DFT results

formula & case & theory & remark & A(⁹¹Zr) principal value (smallest in magnitude) [MHz] & ⁹¹Zr principal hyperfine coupling constant of intermediate magnitude [MHz] & A(⁹¹Zr) principal value (largest in magnitude) [MHz] \\
\hline
baddeleyite (O2Zr) & vacancy on the oxygen sublattice (V(O)), charge -1, spin 1/2, on the O site with 4 Zr at a mean 2.21 Å, about C1 symmetry, nucleus: Zr with 6 O at 2.11 to 2.22 Å, 3.31 Å from the atom with the most spin & HSE06 & hardly checked against measurements for such a metal; much of the isotropic part may be the PAW potential's error; the isotropic part is numerically unsure by about 3 MHz; the orbital term is left out, and may be large; the isotropic part lacks core polarization & 13.9 & 37.5 & 38.4 \\